Task: estimate the r²SCAN ΔSCF on r²SCAN+rVV10 geometries result for a surface O atom (bonded to 4 La; 0.7 Å below the adsorbate-free surface's top heavy atom) beside reacted MeOH (split into CH3O (on La) and H (on La and O)) on clean (0001) surface of hexagonal La2O3 (coverage 0.83 per nm²) (remark: its lab check passed, but had no case like this; the substrate's O line converged slowly; other products may be lower; a little less sure, as it converged slowly).
Answer: O 1s binding energy shift relative to the substrate peak -0.04 eV and final-state contribution to the O 1s core-level shift relative to the substrate peak 0.14 eV

Task: estimate the HSE06 ΔSCF on r²SCAN geometries result for an O atom (of a hydroxyl; neighbours Zn at 1.95 Å (which has 4 O), In at 2.19 Å (6 O); H at 0.963 Å; 0.96 Å from the defect) at interstitial H (charge -1; as a hydroxyl; nearest metals Zn at 2.5 Å, Ga at 2.7 Å, In at 2.9 Å, Ga at 3.3 Å and Ga at 3.6 Å) in InGaZnO4 (amorphous, low density, 5.24 g/cm³) (remark: a learned potential made the glass; metals trap two of the electrons, and in HSE06 such forms are almost never as stable as charge +1; includes a lasting rearrangement of the glass; without the cell's charged background, about 0.2 eV higher per unit of positive charge).
Answer: O 1s XPS binding energy shift vs. the mean over O atoms in the defect-free film 0.88 eV

Q: What does r²SCAN ΔSCF on HSE06 geometries give for an O atom (bonded to 1 H at 0.96 Å and 1 Si at 1.60 Å with an angle of 120°; 3.9 Å from the defect's centre; 3.4 Å into the amorphous SiO2 from the interface at the Si face (0001) of 4H-SiC) at interstitial H (charge -1; 4.7 Å into the amorphous SiO2 from the interface at the C face (000-1) of 4H-SiC) in a stack of SiO2/4H-SiC stack with (0001) and (000-1) interfaces (remark: atoms' shifts narrowly missed their lab check; one small model of the interface)?
A: The O 1s BE shift (reference: mean peak position inside the amorphous SiO2, defect absent) is -1.02 eV.

Q: What does r²SCAN ΔSCF on HSE06 geometries give for an O atom (bonded to 3 Zr at 2.06 to 2.12 Å; 4.9 Å from the defect's centre; 4.0 Å into the amorphous ZrO2 from the interface) at an O vacancy (charge 0; 0.3 Å into the amorphous Al2O3 from the interface) in a stack of amorphous ZrO2 film on amorphous Al2O3 (remark: atoms' shifts narrowly missed their lab check; one small model of the interface)?
A: The O 1s BE shift (reference: mean peak position inside the amorphous ZrO2, defect absent) is -0.22 eV.

Task: estimate the HSE06 ΔSCF result for an O atom (bonded to 1 Al at 1.77 Å and 2 In at 2.07 to 2.10 Å; 0.3 Å into the InP from the interface) in a stack of Al2O3 on In-terminated InP(001) (remark: atoms' shifts narrowly missed their lab check; one small model of the interface; includes this model's interface dipole).
Answer: O 1s binding energy shift relative to the average inside the amorphous Al2O3 -1.27 eV

Q: What does HSE06 ΔSCF on r²SCAN+rVV10 geometries give for an O atom (in C5H7O; bonded to C, and to Si of the surface) of reacted acetylacetone (enol) (split into C5H7O (on Si) and OH (on Si)) on clean Si(100)-p(2×2) surface with asymmetric dimers (coverage 0.85 per nm²) (remark: not checked against measurements; other products may be lower; less sure, as electrons probably drifted into a level that the hole pulls down)?
A: The O 1s binding energy shift relative to O bonded to C in gas-phase acetylacetone is 0.68 eV.

Q: What does PBEsol ΔSCF on HSE06 geometries give for an O atom (bonded to 2 Zr at 2.04 to 2.25 Å and 2 Hf at 2.24 to 2.28 Å; 2.3 Å from the defect's centre; 2.4 Å into the orthorhombic Hf0.5Zr0.5O2 from the interface) at an O vacancy (charge 0; 3.0 Å into the orthorhombic Hf0.5Zr0.5O2 from the interface) in a stack of layer of (100)-oriented o-Hf0.5Zr0.5O2 with an amorphous SiO2 underlayer (remark: atoms' shifts narrowly missed their lab check; one small model of the interface; the alloy is an ordered stand-in)?
A: The O 1s core-level shift relative to the same atom in the defect-free structure is 0.00 eV, the initial-state O 1s binding energy shift relative to the same atom in the defect-free structure is 0.12 eV and the final-state contribution to the O 1s core-level shift relative to the same atom without the defect is -0.12 eV.

Q: What does HSE06 ΔSCF on r²SCAN+rVV10 geometries give for an O atom (in C2F3O2; bonded to C, and to Zn of the surface; one of 2 alike) of the adsorbed product of the step OH* + CF3COOH → O2CCF3* + H2O on ZnO(0001) (wurtzite, hydroxylated, 5.6 bridging OH/nm²) (coverage 0.92 per nm²) (remark: not checked against measurements; the slab has an unscreened polarization field; the product may have lower forms)?
A: The E_B(O 1s) − E_B(O 1s, O bonded to C in CF3COOH gas) is -3.79 eV.

Task: estimate the HSE06 ΔSCF on r²SCAN geometries result for an O atom (neighbours Zn at 1.92 Å (which has 4 O), Zn at 1.96 Å (3 O), In at 2.17 Å (5 O), In at 2.29 Å (6 O); 3.41 Å from the defect) at an O vacancy holding one H (charge -1; as H on metal; the missing O was bonded to 1 In, 1 Ga and 2 Zn; nearest metals Zn at 1.9 Å, Zn at 1.9 Å, In at 2.5 Å, Ga at 2.9 Å and In at 3.4 Å) in amorphous multicomponent oxide with In, Ga and Zn cations in a mole ratio of 1:1:2 (remark: not checked against measurements; a learned potential made the glass; it may ionize in a larger cell; metals trap two of the electrons, and in HSE06 such forms are almost never as stable as charge +1; includes a lasting rearrangement of the glass; without the cell's charged background, about 0.2 eV higher per unit of positive charge).
Answer: O 1s XPS binding energy shift vs. the mean over O atoms in the defect-free film -0.42 eV

Q: What does HSE06 ΔSCF on r²SCAN geometries give for Al on Hf's site next to interstitial F in monoclinic HfO2 [P21/c] (charge -2, on the O site with 3 Hf at 2.04 to 2.14 Å, atom: O with 1 Al at 1.83 Å, 2 Hf at 2.06 to 2.07 Å and 1 F at 2.37 Å, 1.8 Å from the defect) (remark: such values missed their lab check)?
A: The O 1s core-level shift relative to the same site in the perfect crystal is -0.44 eV and the O 1s core-level binding energy shift relative to the average over O sites in the perfect crystal is -0.69 eV.

Q: What does r²SCAN ΔSCF on HSE06 geometries give for an O atom (bonded to 1 H at 0.97 Å, 2 Ga at 1.87 to 2.27 Å and 1 Zn at 2.17 Å; bonded to the added H; 5.0 Å into the amorphous InGaZnO4 from the interface) at interstitial H (charge +1; 5.0 Å into the amorphous InGaZnO4 from the interface) in a stack of amorphous SiO2 on amorphous InGaZnO4 (model 2) (remark: atoms' shifts narrowly missed their lab check; one small model of the interface; includes a wider rearrangement of the stack)?
A: The O 1s BE shift (reference: mean peak position inside the amorphous InGaZnO4, defect absent) is 1.73 eV.

Task: estimate the LAK ΔSCF on r²SCAN geometries result for an O atom (neighbours Zn at 1.98 Å (which has 4 O), In at 2.06 Å (5 O), In at 2.10 Å (5 O); 2.53 Å from the defect) at an O vacancy (charge 0; the missing O was bonded to 2 In and 2 Zn; nearest metals In at 2.0 Å, Zn at 2.0 Å, Zn at 2.1 Å, In at 2.4 Å and Zn at 3.4 Å) in amorphous In-Zn oxide (In:Zn = 1:2) (remark: not checked against measurements; a learned potential made the glass; it may ionize in a larger cell).
Answer: O 1s XPS binding energy shift vs. the mean over O atoms in the defect-free film -0.22 eV

Q: What does r²SCAN ΔSCF on r²SCAN+rVV10 geometries give for an O atom (bonded to H and C; donating an H bond to O) of intact adsorbed HCOOH on (2×2)-O_hcp/Ru(0001) at θ_O = 0.25 (coverage 0.99 per nm²) (remark: not checked against measurements)?
A: The O 1s BE shift (adsorbate-free surface WF added, ref. O bound to H and C in HCOOH gas) is -2.26 eV, the initial-state part of the O 1s shift (relative to O bonded to H and C in gaseous HCOOH, after adding the adsorbate-free surface's work function) is 0.71 eV and the final-state (screening) part of the O 1s shift (relative to O bonded to H and C in gaseous HCOOH, after adding the adsorbate-free surface's work function) is -2.97 eV.

Q: What does HSE06 ΔSCF on r²SCAN geometries give for an O atom (neighbours Ga at 1.82 Å (which has 4 O), In at 2.13 Å (6 O), In at 2.31 Å (5 O); 2.36 Å from the defect) at an O vacancy (charge 0; the missing O was bonded to 2 Ga and 1 Zn; nearest metals Ga at 1.4 Å, Ga at 1.5 Å, Zn at 2.1 Å, Ga at 2.8 Å and Ga at 3.7 Å) in amorphous multicomponent oxide with In, Ga and Zn cations in a mole ratio of 2:1:1 (remark: not checked against measurements; a learned potential made the glass)?
A: The O 1s XPS binding energy shift vs. the mean over O atoms in the defect-free film is 0.10 eV.

Task: estimate the r²SCAN ΔSCF result for an O atom (neighbours Zn at 2.03 Å (which has 4 O), Zn at 2.07 Å (4 O), In at 2.10 Å (5 O), In at 2.18 Å (6 O); 2.52 Å from the defect) at an O vacancy holding one H (charge -1; as H on metal; the missing O was bonded to 2 In and 1 Zn; nearest metals In at 1.9 Å, Zn at 2.1 Å, In at 2.2 Å, In at 3.2 Å and Zn at 3.6 Å) in a-In-Zn-O (cation ratio In:Zn = 1:1) (remark: not checked against measurements; a learned potential made the glass; the structure isn't a minimum in HSE06; it may ionize in a larger cell; metals trap two of the electrons, and in HSE06 such forms are almost never as stable as charge +1; without the cell's charged background, about 0.2 eV higher per unit of positive charge).
Answer: O 1s XPS binding energy shift vs. the mean over O atoms in the defect-free film -0.08 eV

Task: estimate the PBEsol ΔSCF on HSE06 geometries result for an O atom (bonded to 2 Al at 1.75 to 1.77 Å with an angle of 110°; 4.8 Å into the amorphous Al2O3 from the interface) in a stack of amorphous HfO2 film on amorphous Al2O3 (remark: atoms' shifts narrowly missed their lab check; one small model of the interface; the band offset between the layers probably has the wrong sign).
Answer: O 1s binding energy shift relative to the average inside the amorphous HfO2 0.34 eV, O 1s XPS shift (initial-state part, referenced to the average peak position inside the amorphous HfO2 film) -0.49 eV and O 1s final-state shift vs. the mean BE inside the a-HfO2 layer 0.83 eV

Task: estimate the r²SCAN ΔSCF result for the point defect O_i in monoclinic zirconia [P2_1/c] (charge 0, on the O site with 3 Zr at 2.05 to 2.16 Å, atom: O with 1 O at 1.48 Å and 3 Zr at 2.20 to 2.39 Å, part of the defect) (remark: such values missed their lab check).
Answer: O 1s core-level binding energy shift relative to the average over O sites in the perfect crystal 2.34 eV, initial-state O 1s binding-energy shift with respect to the O site average in the pristine crystal 2.29 eV and ΔE_B(O 1s) due to final-state effects (vs. site-averaged O in the pristine host) 0.05 eV

Task: estimate the HSE06 ΔSCF on r²SCAN geometries result for O on S's site next to P on S's site in 2H-MoS2 [P63/mmc] (2H polytype, at the measured lattice, charge -1, atom: O with 3 Mo at 2.06 Å, part of the defect) (remark: such values missed their lab check).
Answer: O 1s binding energy minus that of oxygen substituting for sulfur in charge state 0 -0.50 eV

Task: estimate the PBEsol ΔSCF on r²SCAN geometries result for the V_Al-V_O associate in rhombohedral perovskite lanthanum aluminate (charge -1, atom: O with 1 Al at 1.83 Å and 4 La at 2.39 to 2.76 Å, 2.0 Å from the defect) (remark: such values missed their lab check).
Answer: O 1s core-level shift relative to the perfect crystal -0.96 eV

Q: What does r²SCAN ΔSCF give for the point defect Co_Al in α-alumina (charge 0, atom: O with 3 Al at 1.85 to 1.96 Å and 1 Co at 1.92 Å, 1.9 Å from the defect) (remark: such values missed their lab check)?
A: The O 1s core-level shift relative to the perfect crystal is -0.29 eV, the initial-state component of the oxygen 1s XPS chemical shift, referenced to the defect-free host is 0.15 eV and the final-state contribution to the O 1s core-level shift relative to the perfect crystal is -0.44 eV.

Task: estimate the HSE06 ΔSCF on r²SCAN geometries result for the O_N-P_N associate in wurtzite gallium nitride (charge +1, atom: O with 4 Ga at 2.01 to 2.03 Å, part of the defect) (remark: such values missed their lab check).
Answer: O 1s binding energy minus that of oxygen substituting for nitrogen in charge state +1 -0.04 eV

Q: What does HSE06 ΔSCF give for an O atom (bonded to 2 Si at 1.63 to 1.66 Å with an angle of 141°; 2.9 Å from the defect's centre; 0.7 Å into the Si from the interface) at interstitial H (charge 0; spin moment 1 μB; 0.1 Å into the Si from the interface) in a stack of SiO2/Si(001) (model 2) (remark: atoms' shifts narrowly missed their lab check; one small model of the interface; the mean of any spin-split line)?
A: The O 1s core-level shift relative to the same atom in the defect-free structure is 0.03 eV.

Task: estimate the LAK ΔSCF on r²SCAN geometries result for an O atom (of a hydroxyl; neighbours Ga at 1.86 Å (which has 5 O), Zn at 2.17 Å (4 O), Zn at 2.28 Å (4 O); H at 0.993 Å; 0.99 Å from the defect) at interstitial H (charge -1; as a hydroxyl; nearest metals Ga at 2.4 Å, Zn at 2.5 Å, Zn at 2.5 Å, Zn at 2.6 Å and Zn at 3.0 Å) in a-Ga-Zn-O (cation ratio Ga:Zn = 1:2) (remark: a learned potential made the glass; it may ionize in a larger cell; metals trap two of the electrons, and in HSE06 such forms are almost never as stable as charge +1; without the cell's charged background, about 0.2 eV higher per unit of positive charge).
Answer: O 1s XPS binding energy shift vs. the mean over O atoms in the defect-free film 0.38 eV

Q: What does HSE06 ΔSCF on r²SCAN geometries give for the point defect In_Ga in monoclinic gallium oxide (charge 0, on the Ga site with 6 O at 1.94 to 2.07 Å, atom: O with 2 Ga at 1.82 Å and 1 In at 2.07 Å, 2.1 Å from the defect) (remark: such values missed their lab check)?
A: The O 1s core-level shift relative to the same site in the perfect crystal is -0.13 eV and the O 1s core-level binding energy shift relative to the average over O sites in the perfect crystal is 0.00 eV.

Task: estimate the r²SCAN ΔSCF on HSE06 geometries result for an O atom (bonded to 1 H at 0.96 Å, 1 Si at 1.71 Å and 1 Hf at 2.24 Å; bonded to the added H; 1.8 Å into the amorphous SiO2 from the interface) at interstitial H (charge +1; 2.3 Å into the amorphous SiO2 from the interface) in a stack of amorphous HfO2 film on amorphous SiO2 (remark: atoms' shifts narrowly missed their lab check; one small model of the interface; includes a wider rearrangement of the stack; atoms move off their sites).
Answer: O 1s core-level shift relative to the same atom in the defect-free structure 1.41 eV

Task: estimate the LAK ΔSCF on r²SCAN geometries result for an O atom (neighbours Ga at 1.81 Å (which has 4 O), Ga at 1.84 Å (4 O), Ga at 2.01 Å (5 O); 2.26 Å from the defect) at an O vacancy holding one H (charge +1; as H on metal; the missing O was bonded to 3 Ga; nearest metals Ga at 1.8 Å, Ga at 2.0 Å, Ga at 2.1 Å, Ga at 2.8 Å and Ga at 3.4 Å) in amorphous multicomponent oxide with In, Ga and Zn cations in a mole ratio of 1:4:1 (remark: not checked against measurements; a learned potential made the glass; without the cell's charged background, about 0.2 eV higher per unit of positive charge).
Answer: O 1s XPS binding energy shift vs. the mean over O atoms in the defect-free film 0.52 eV

Q: What does HSE06 ΔSCF on r²SCAN geometries give for an O atom (neighbours Zn at 1.86 Å (which has 3 O), Zn at 2.03 Å (5 O), In at 2.18 Å (6 O), In at 2.22 Å (6 O); 3.01 Å from the defect) at an O vacancy holding one H (charge +1; as H on metal; the missing O was bonded to 1 Ga and 2 Zn; nearest metals Ga at 1.9 Å, Zn at 2.0 Å, Zn at 2.3 Å, In at 3.0 Å and Ga at 3.4 Å) in amorphous multicomponent oxide with In, Ga and Zn cations in a mole ratio of 5:1:3 (remark: not checked against measurements; a learned potential made the glass; without the cell's charged background, about 0.2 eV higher per unit of positive charge)?
A: The O 1s XPS binding energy shift vs. the mean over O atoms in the defect-free film is 0.28 eV.

Task: estimate the HSE06 ΔSCF on r²SCAN geometries result for an O atom (of a hydroxyl; neighbours Zn at 2.05 Å (which has 4 O), In at 2.21 Å (5 O), Zn at 2.21 Å (5 O); H at 0.986 Å; 0.99 Å from the defect) at interstitial H (charge -1; as a hydroxyl; nearest metals Zn at 2.5 Å, In at 2.7 Å, In at 2.8 Å, Ga at 2.9 Å and Zn at 2.9 Å) in amorphous multicomponent oxide with In, Ga and Zn cations in a mole ratio of 2:2:1 (remark: a learned potential made the glass; it may ionize in a larger cell; metals trap two of the electrons, and in HSE06 such forms are almost never as stable as charge +1; includes a lasting rearrangement of the glass; without the cell's charged background, about 0.2 eV higher per unit of positive charge).
Answer: O 1s XPS binding energy shift vs. the mean over O atoms in the defect-free film 1.34 eV

Task: estimate the r²SCAN ΔSCF on r²SCAN+rVV10 geometries result for an O atom (bonded to C, and to 2 Rh of the surface) of intact adsorbed HCHO on bare Rh(111) (coverage 1.01 per nm²) (remark: not checked against measurements).
Answer: O 1s binding energy shift relative to O bonded to C in gas-phase HCHO (work function of the adsorbate-free surface added) -3.85 eV, O 1s CLS in the initial-state approximation, relative to O bonded to C in gas-phase HCHO, after addition of the adsorbate-free slab's work function 1.27 eV and final-state term of ΔBE(O 1s) vs. O bonded to C in gas-phase HCHO, after adding the work function Φ of the adsorbate-free surface -5.12 eV

Task: estimate the HSE06 ΔSCF on r²SCAN+rVV10 geometries result for an O atom (in ClMoO2; bonded to Mo, and to In of the surface; one of 2 alike) of the adsorbed product of the step MoO2Cl2 → MoO2Cl* + Cl* on bare InP(110) (coverage 0.68 per nm²) (remark: not checked against measurements; the product may have lower forms; less sure, as electrons probably drifted into a level that the hole pulls down).
Answer: E_B(O 1s) − E_B(O 1s, O bonded to Mo in MoO2Cl2 gas) -2.42 eV

Q: What does r²SCAN ΔSCF give for an O atom (neighbours Ga at 1.85 Å (which has 6 O), Ga at 1.96 Å (5 O), In at 2.01 Å (5 O); 2.88 Å from the defect) at an O vacancy holding one H (charge -1; as H on metal; the missing O was bonded to 1 In and 2 Ga; nearest metals Ga at 1.9 Å, Ga at 2.1 Å, In at 2.2 Å, In at 3.5 Å and Ga at 3.7 Å) in a-In-Ga-O (cation ratio In:Ga = 1:1) (remark: not checked against measurements; a learned potential made the glass; metals trap two of the electrons, and in HSE06 such forms are almost never as stable as charge +1; without the cell's charged background, about 0.2 eV higher per unit of positive charge)?
A: The O 1s XPS binding energy shift vs. the mean over O atoms in the defect-free film is -0.36 eV.

Task: estimate the r²SCAN ΔSCF result for an O atom (of a hydroxyl; neighbours Zn at 1.96 Å (which has 4 O), Zn at 2.03 Å (4 O), In at 2.46 Å (4 O); H at 0.976 Å; 0.98 Å from the defect) at interstitial H (charge -1; as a hydroxyl; nearest metals Zn at 2.3 Å, Zn at 2.4 Å, Zn at 2.4 Å, Zn at 2.5 Å and In at 2.8 Å) in a-In-Zn-O (cation ratio In:Zn = 1:5) (remark: a learned potential made the glass; it may ionize in a larger cell; metals trap two of the electrons, and in HSE06 such forms are almost never as stable as charge +1; without the cell's charged background, about 0.2 eV higher per unit of positive charge).
Answer: O 1s XPS binding energy shift vs. the mean over O atoms in the defect-free film 1.09 eV